Computed values

compound  symmetry  system  functional  remark  result
Ni2Al3  P-3m1  Rh on Al's site, the lowest of the inequivalent sites  r2SCAN  not checked against measurements  defect formation energy of dissolved Rh, chemical potentials fixed by bulk Rh and bulk Al 1.27 eV
substitutional tungsten on an ruthenium site in a-Ru₅₀Ti₅₀  -  average over sites  RPBE on r²SCAN geometries  not checked against measurements; a learned potential made the glass  E_sub (vs. bulk W and bulk Ru) 1.01 eV
Ni-Al compound Ni₃Al  No. 221  P at a vacancy trap on the Ni sublattice, phosphorus with 8 Ni and 4 Al in its coordination shell  r2SCAN  run without spin, though r2SCAN would give the crystal moments; rough, from a coarse k-mesh  relaxation volume 0.5 Å^3
niobium silicide (NbSi₂)  No. 180  vacancy-assisted calcium migration, Si-site substitutional–vacancy pair, vacancy also on the Si site  r2SCAN  -  QTAIM (Bader) net atomic charge of Ca at the saddle point 1.11 e; transition-state calcium magnetic moment 0 Bohr magnetons; saddle-point relaxation volume 13.8 Å^3; d_min(Ca-Si) at the TS 2.70 Å; d_min(Ca-Nb) at the TS 2.77 Å
IrO2  P42/mnm  Cl migration by the interstitial mechanism, at rest Cl takes a site of O and pushes that atom out, at the highest saddle for diffusion along [001], Cl next to 6 O and 6 Ir  r2SCAN  -  minimum Cl-O distance 2.27 Å; minimum Cl-Ir distance 2.31 Å; separation of the chlorine atom from the closest ideal Cl-neighboring oxygen lattice site 1.64 Å; Cl jump distance 1.43 Å
Co_Cu at the θ-CuAl₂(001)/TiN(001) CSL interface with Al termination of the θ-CuAl₂  -  one impurity atom per 0.72 nm², near-coincidence match of 1:4 surface cells, in-plane rotation 0°, misfit accommodated by straining TiN 0.3% and 0.3%  r2SCAN  this method missed its lab check; an idealized interface, with no sites tried inside the TiN  Rice-Wang ΔW_sep per solute, solute retained on the cleaved CuAl₂ surface (< 0 embrittling) 0.28 eV; areal change in work of separation caused by the solute (negative if embrittling), solute on the CuAl₂ fracture surface 0.06 J/m2
CH3CH(CH3)OH adsorbed on Ru(0001) precovered with 2.5 acac per nm²  -  1.59 nm² cell, acac: acetylacetonate  r²SCAN+rVV10//rev-vdW-DF2  the same calculation in rev-vdW-DF2 missed its lab check on clean surfaces  adsorption energy ΔE_ads (exothermic negative) -0.88 eV
amorphous indium gallium oxide with an atomic In:Ga ratio of 1:5  -  O atom (bonded to 3 Ga; 2.66 Å from the defect) at an O vacancy holding one H (charge -1; as H on metal; the missing O was bonded to 1 In and 2 Ga; nearest metals Ga at 1.4 Å, Ga at 1.6 Å, In at 2.4 Å, Ga at 2.8 Å and Ga at 3.4 Å)  HSE06 on r²SCAN geometries  such values missed their lab check; a learned potential made the glass; metals trap two of the electrons, and in HSE06 such forms are almost never as stable as charge +1  ¹⁷O NMR quadrupolar coupling parameter C_Q 5.77 MHz
polar orthorhombic Hf₀.₅Zr₀.₅O₂ (space group 29) with cation-site Sc at 12.5% and compensating O vacancies on 3.12% of the O sublattice  -  (001)-oriented film at +2% epitaxial strain, biaxial, one Hf₁₄Zr₁₄Sc₄O₆₂ special quasirandom structure, uniform switching through the Pbcm phase, oxygen ions passing through the cation planes  r²SCAN+rVV10  -  average anion displacement relative to the cations 0.807 Å; effective anion charge averaged over the switching path -2.06 e
adsorbate-free wurtzite ZnO(101̄0)  -  band of the Zn-O stretch of O bonded to Hf and three Zn (mixed with the motion of the slab's own bonds; one mode per cell) at the reacting site after the step HfCl4 → HfCl3* + Cl*, cell area 1.3 nm²  PBEsol  such values missed their lab check in r2SCAN+rVV10; the product may have lower forms; less sure, as it couples to atoms that were held  wave number (harmonic) 438 cm⁻¹
monoclinic ZrO₂  -  pair made of a magnesium-for-zirconium substitution and a chlorine-for-oxygen substitution, +3 charge state, on the oxygen site with 3 zirconium neighbors between 2.05 and 2.16 Å  r2SCAN  such values missed their lab check  ΔE_B(O 1s) w.r.t. perfect bulk (initial-state approx., 1 atom, 3.3 Å from defect center) 0.74 eV; ΔE_B(O 1s) w.r.t. perfect bulk (initial-state approx., 1 atom, 3.6 Å from defect center) 0.80 eV; ΔE_B(O 1s) w.r.t. perfect bulk (initial-state approx., 1 atom, 3.7 Å from defect center) 0.79 eV; ΔE_B(O 1s) w.r.t. perfect bulk (initial-state approx., 1 atom, 3.9 Å from defect center) 0.96 eV; ΔE_B(O 1s) w.r.t. perfect bulk (initial-state approx., 1 atom, 4.0 Å from defect center) 0.51 eV; initial-state O 1s core-level binding-energy shift relative to the perfect crystal (single atom 4.1 Å from the defect center, lower value of the 2 inequivalent sites at that distance) 0.41 eV
cubic diamond (C)  -  pair made of a hydrogen interstitial and substitutional aluminum, spin state with total moment 0 μB for defect charge 0 and 1 μB for defect charge -1  HSE06  the pair isn't bound at some charges  (0/1-) acceptor level above the valence band 4.41 eV; (0/1-) acceptor level below the conduction band 0.88 eV
gaseous Zr(OMe)4(OMe2)⁺  -  doublet, cation of: (dimethyl ether)tetramethoxozirconium  ωB97X-D3(BJ)  -  Hirshfeld charge on Zr 0.81 e; min. Hirshfeld charge, single OCH3 ligand -0.15 e; maximum Hirshfeld charge among the OMe ligands 0.28 e; Hirshfeld charge on the dimethyl ether ligand 0.36 e; Hirshfeld spin density on Zr 0.00; lowest Hirshfeld spin density on a single methoxy group 0.00
amorphous gallium zinc oxide with an atomic Ga:Zn ratio of 1:2  -  Zn atom (bonded to 5 O; 3.25 Å from the defect) at interstitial H (charge -1; as a hydroxyl; nearest metals Zn at 2.4 Å, Zn at 2.4 Å, Ga at 2.5 Å, Zn at 2.9 Å and Zn at 3.1 Å)  HSE06 on r²SCAN geometries  such values missed their lab check; a learned potential made the glass; metals trap two of the electrons, and in HSE06 such forms are almost never as stable as charge +1; includes a lasting rearrangement of the glass  ⁶⁷Zn NQCC (C_Q) -11.4 MHz
clean Co(0001) surface  -  surface Co atom (bonded to 9 Co, and to Cl of the adsorbate; 0.1 Å above the adsorbate-free surface's top heavy atom; one of 3 alike) beside adsorbed atomic Cl, at a coverage of 1.19/nm²  RPBE ΔSCF on r²SCAN+rVV10 geometries  its calibration, in a metal, may not carry over; about the mean of a spin-split line  Co 2p3/2 core-level binding energy relative to E_F (calibrated against one experimental peak) 778.09 eV
bixbyite In2O3  Ia-3  Au on In's site, on the In site with 6 O neighbours at a mean 2.18 Å, net spin 0 μB at charge +2 and 1 μB at charge +1  HSE06  one charge is never the lowest (negative U); such values missed their lab check  Franck–Condon shift d_FC in charge state +2, from the geometry of charge state +1 1.30 eV; Huang–Rhys factor in charge state +2, starting from the geometry of charge state +1 25; effective vibrational quantum ħΩ at charge +2 along the generalized coordinate Q between charge states +2 and +1 50 meV; Franck–Condon shift d_FC in charge state +1, from the geometry of charge state +2 1.29 eV; Huang–Rhys factor in charge state +1, starting from the geometry of charge state +2 32; effective vibrational quantum ħΩ at charge +1 along the generalized coordinate Q between charge states +2 and +1 37 meV
amorphous multicomponent oxide with In, Ga and Zn cations in a mole ratio of 2:3:1  -  O atom (bonded to 2 In and 2 Ga; 2.65 Å from the defect) at an O vacancy holding one H (charge +1; as H on metal; the missing O was bonded to 2 In and 2 Ga; nearest metals Ga at 1.9 Å, Ga at 2.4 Å, In at 2.4 Å, In at 2.8 Å and In at 3.4 Å)  r2SCAN  such values missed their lab check; a learned potential made the glass  ¹⁷O NMR quadrupolar coupling parameter C_Q -3.08 MHz; EFG asymmetry parameter η 0.63
Co GB diffusion in fcc Cu (along the Σ7 (321)[1̄11] symmetric tilt GB)  -  -  PBEsol  the same calculation in r2SCAN missed its lab check  segregation energy from the energetically most favorable site in bulk copper (negative if exothermic) 0.00 eV
diffusion of ruthenium atoms along the Σ9 coincidence-site-lattice symmetric tilt boundary (221)[11̄0] in fcc rhodium  -  -  RPBE  the same calculation in r2SCAN missed its lab check  energy difference between substitutional Ru and the most stable state of Ru there 0.00 eV; relative energy of the substitutional Ru–vacancy pair on Rh sites, referenced to the most stable Ru state there 1.31 eV; ΔE of the Ru interstitial or interstitialcy vs. the most stable Ru configuration there 1.79 eV
AlH(CH₃)(ads) on (Al,Ni)-terminated NiAl(110) with CH₃(ads) already present at 7.5 nm⁻²  -  surface cell area 0.94 nm²  rev-vdW-DF2  this method missed its lab check on clean surfaces; the layer rearranges into a lower form than its reference  E_form (ref. Al(s), CH₄(g)) -0.27 eV; shift in adsorption energy vs. the clean surface (positive if weaker) 0.22 eV
(0001) surface of β-Si₃N₄ bearing 6.0 Si-H and 6.0 NH per nm²  -  one impact of a neutral 25 eV Ar atom, normal incidence aimed 0.10 Å from H and 0.53 Å from N, these being 0.6 Å above and 0.2 Å below the top respectively, slab at 0 K  PBEsol molecular dynamics  not checked against measurements; one trajectory, not a mean  maximum depth d_max of Ar below the topmost host atom (negative above it) 0.12 Å; greatest recoil energy of any of the slab's atoms 5.50 eV
In-doped monoclinic HfO₂ (P21/c) with In on 6.25% of cation sites and charge-compensating vacancies on 1.56% of O sites  -  in-plane cell vectors of the polar phase's (001) plane scaled by 0% biaxial strain, own orientation of lowest energy, one special quasi-random Hf₃₀In₂O₆₃ cell  PBEsol  not checked against measurements  energy relative to the polar orthorhombic Pca2_1 film -50.4 meV per formula unit
hydroxylated (101) face of α-cristobalite SiO₂ with 4.9 OH nm⁻² present as single silanols  -  band of the rock of CH3 bonded to Si (mixed with the antisymmetric Si-C stretch of CH3 bonded to Si; the 2nd highest in wavenumber of 3 such; 2 modes per cell) at the reacting site before the step O-SiMe3* + ZnEt2 → O-ZnEt* + SiMe3Et (earlier: SiMe3(NMe2) binds at O-H and loses NMe2 as HNMe2), cell area 1.6 nm²  r²SCAN+rVV10  such values missed their lab check in r2SCAN+rVV10  harmonic frequency ω of the band's lowest-frequency mode 758 cm⁻¹; upper end of the band's harmonic frequency range 767 cm⁻¹
CH₂CHCHCCH₂ adsorbate on Al/Cu-terminated η2-CuAl(001) slab (axes b < c < a)  -  -  rev-vdW-DF2  this method missed its lab check on binding energies  harmonic Gibbs free energy of adsorption at 10 Pa and 200 °C -1.08 eV; harmonic Gibbs free energy of adsorption at 10 Pa and 300 °C -0.77 eV; harmonic Gibbs free energy of adsorption at 10 Pa and 400 °C -0.47 eV